First-principles data

crystal & system & method & remark & segregation energy from the film's middle (negative if favorable) [eV per Hf] \\
\hline
free-standing (0001) film of 6 cation layers cut from hexagonal (P-3m1) La$_2$O$_3$ & indexed on a 3.9 × 3.9 × 6.1 Å cell, 2×2 cell, bare, doped with 1 Hf for La and 1 N for O per 53 Å² cell, dopants in the second cation layer & PBEsol on r2SCAN+rVV10 geometries & the same calculation in r2SCAN+rVV10 missed its lab check & -0.309 \\
a free-standing (110) film of 6 cation layers cut from rutile (P42/mnm) GeO2 & 2×1 cell, bare, doped with 1 Hf for Ge per 36 Å² cell, dopants in the outermost cation layer & r2SCAN on r2SCAN+rVV10 geometries & the same calculation in r2SCAN+rVV10 missed its lab check & -0.214 \\